First-principles data

Q: What does PET-OMat-S (machine-learned potential) give for YbGeP₂ (#156) (remark: doubtful: the cells may differ in a second way, such as a distortion that only some of them made, so their differences needn't come from the stated change)?
A: The elastic stiffness constant C11 is 78.62 GPa, the elastic stiffness constant C12 is 85.07 GPa, the elastic stiffness constant C13 is 6.04 GPa, the elastic stiffness constant C33 is 125.1 GPa and the elastic stiffness constant C44 is 15.15 GPa.

Q: What does PET-OMat-S (machine-learned potential) give for lithium oxide (Li₂O) (#224) (remark: doubtful: the cell is unstable against strain in DFT)?
A: The elastic stiffness constant C11 is 54.32 GPa, the elastic stiffness constant C12 is 56.27 GPa and the elastic stiffness constant C44 is 28.25 GPa.

Task: estimate the PET-OMat-S (machine-learned potential) result for CoNa₂GeO₄ (#164).
Answer: elastic stiffness constant C11 177.3 GPa, elastic stiffness constant C12 42.66 GPa, elastic stiffness constant C13 22.15 GPa, elastic stiffness constant C33 198.3 GPa and elastic stiffness constant C44 -308.7 GPa

Q: What does MACE-MPA-0 (machine-learned potential) give for NbHfO₄ (#115)?
A: The elastic stiffness constant C11 is 354.8 GPa, the elastic stiffness constant C12 is 249.4 GPa, the elastic stiffness constant C13 is 90.13 GPa, the elastic stiffness constant C33 is 287.2 GPa and the elastic stiffness constant C44 is -53.14 GPa.

Q: What does MACE-MPA-0 (machine-learned potential) give for PbCuCoRe (#216)?
A: The elastic stiffness constant C11 is 164.2 GPa, the elastic stiffness constant C12 is 179.1 GPa and the elastic stiffness constant C44 is -196.2 GPa.

Task: estimate the PET-MAD-S 1.6 (machine-learned potential) result for ordered In₀.₅Al₀.₅BN₂ (#160).
Answer: elastic stiffness constant C11 233.4 GPa, elastic stiffness constant C12 255.4 GPa, elastic stiffness constant C13 103.3 GPa, elastic stiffness constant C33 653.2 GPa and elastic stiffness constant C44 75.31 GPa

Q: What does PET-OMat-S (machine-learned potential) give for Sn₂Cu₃Co₃ (#160)?
A: The elastic stiffness constant C11 is 197.9 GPa, the elastic stiffness constant C12 is 109.5 GPa, the elastic stiffness constant C13 is 84.42 GPa, the elastic stiffness constant C33 is 205.0 GPa and the elastic stiffness constant C44 is 17.52 GPa.

Task: estimate the DFT-PBEsol result for MnAg₂Si (#225) (remark: doubtful: the cell is unstable against strain in DFT).
Answer: elastic stiffness constant C11 105.8 GPa, elastic stiffness constant C12 121.3 GPa and elastic stiffness constant C44 57.66 GPa

Q: What does SevenNet-l3i5+D3(BJ) (machine-learned potential) give for KBiO2 (P4mm) (remark: doubtful: it relaxed to a cell whose proportions differ from the given one's by over 8%)?
A: The elastic stiffness constant C11 is 37.00 GPa, the elastic stiffness constant C12 is 86.26 GPa, the elastic stiffness constant C13 is 19.51 GPa, the elastic stiffness constant C33 is 26.76 GPa and the elastic stiffness constant C44 is 22.44 GPa.

Q: What does DFT-PBE give for Ru (Im-3m) (remark: doubtful: the cell is unstable against strain in DFT)?
A: The elastic stiffness constant C11 is 46.93 GPa, the elastic stiffness constant C12 is 395.6 GPa and the elastic stiffness constant C44 is 174.2 GPa.

Q: What does MACE-MPA-0 (machine-learned potential) give for fcc niobium (remark: doubtful: the cell is unstable against strain in DFT)?
A: The elastic stiffness constant C11 is 73.90 GPa, the elastic stiffness constant C12 is 251.0 GPa and the elastic stiffness constant C44 is -61.99 GPa.

Task: estimate the PET-OMAD-S (machine-learned potential) result for magnesium (Mg) (#139).
Answer: elastic stiffness constant C11 31.60 GPa, elastic stiffness constant C12 36.29 GPa, elastic stiffness constant C13 33.92 GPa, elastic stiffness constant C33 37.49 GPa and elastic stiffness constant C44 31.42 GPa

Task: estimate the SevenNet-l3i5 (machine-learned potential) result for Fe2RuPb (Fm-3m).
Answer: elastic stiffness constant C11 129.8 GPa, elastic stiffness constant C12 130.9 GPa and elastic stiffness constant C44 -61.48 GPa

Task: estimate the MACE-MPA-0 (machine-learned potential) result for GeV7C7Sn (P3m1).
Answer: elastic stiffness constant C11 216.3 GPa, elastic stiffness constant C12 175.8 GPa, elastic stiffness constant C13 82.89 GPa, elastic stiffness constant C33 207.4 GPa and elastic stiffness constant C44 0.91 GPa

Q: What does EAM (force field) give for Al₄CoMo (#166) (remark: doubtful: it relaxed to a cell whose proportions differ from the given one's by over 8%)?
A: The elastic stiffness constant C11 is 80.01 GPa, the elastic stiffness constant C12 is 88.87 GPa, the elastic stiffness constant C13 is 88.23 GPa, the elastic stiffness constant C33 is 118.5 GPa and the elastic stiffness constant C44 is 38.95 GPa.

Task: estimate the PET-OMAD-S (machine-learned potential) result for Cu₂Mg₃P₂S (#123).
Answer: elastic stiffness constant C11 145.4 GPa, elastic stiffness constant C12 49.73 GPa, elastic stiffness constant C13 55.56 GPa, elastic stiffness constant C33 130.4 GPa and elastic stiffness constant C44 -1.23 GPa

Task: estimate the MACE-MPA-0 (machine-learned potential) result for LaLuO3 (P3m1).
Answer: elastic stiffness constant C11 169.3 GPa, elastic stiffness constant C12 150.2 GPa, elastic stiffness constant C13 74.79 GPa, elastic stiffness constant C33 147.1 GPa and elastic stiffness constant C44 49.57 GPa

Q: What does PET-MAD-S 1.6 (machine-learned potential) give for AlTi2VO8 (I-4)?
A: The elastic stiffness constant C11 is 431.4 GPa, the elastic stiffness constant C12 is 176.1 GPa, the elastic stiffness constant C13 is 104.4 GPa, the elastic stiffness constant C33 is 197.8 GPa and the elastic stiffness constant C44 is -32.65 GPa.

Task: estimate the MACE-MPA-0 (machine-learned potential) result for PbCrNb (#189) (remark: doubtful: it relaxed to a cell whose proportions differ from the given one's by over 8%).
Answer: elastic stiffness constant C11 116.4 GPa, elastic stiffness constant C12 127.6 GPa, elastic stiffness constant C13 94.43 GPa, elastic stiffness constant C33 91.38 GPa and elastic stiffness constant C44 -54.31 GPa

Task: estimate the MACE-MPA-0+D3(BJ) (machine-learned potential) result for SnSb2O6 (R3).
Answer: elastic stiffness constant C11 61.35 GPa, elastic stiffness constant C12 61.02 GPa, elastic stiffness constant C13 2.01 GPa, elastic stiffness constant C33 124.6 GPa and elastic stiffness constant C44 22.46 GPa

Task: estimate the PET-MAD-S 1.6 (machine-learned potential) result for Li2CuSb (Fm-3m).
Answer: elastic stiffness constant C11 28.75 GPa, elastic stiffness constant C12 51.66 GPa and elastic stiffness constant C44 50.51 GPa

Task: estimate the PET-OMat-S (machine-learned potential) result for InBN2 (R3m) (remark: doubtful: the cell is unstable against strain in DFT).
Answer: elastic stiffness constant C11 -168.9 GPa, elastic stiffness constant C12 491.2 GPa, elastic stiffness constant C13 103.5 GPa, elastic stiffness constant C33 488.9 GPa and elastic stiffness constant C44 47.82 GPa

Q: What does DFT-PBEsol give for Al (Im-3m) (remark: doubtful: the cell is unstable against strain in DFT)?
A: The elastic stiffness constant C11 is 49.68 GPa, the elastic stiffness constant C12 is 86.14 GPa and the elastic stiffness constant C44 is 46.03 GPa.

Task: estimate the DFT-PBEsol result for zinc-blende lead sulfide (remark: doubtful: the cell is unstable against strain in DFT).
Answer: elastic stiffness constant C11 40.72 GPa, elastic stiffness constant C12 38.42 GPa and elastic stiffness constant C44 -7.50 GPa